First-principles data

SrBi2O4 (space group #12) | diffusion Monte Carlo on cohesion (with LDA's fixed nodes) | cohesive energy by diffusion Monte Carlo 4.33 eV per atom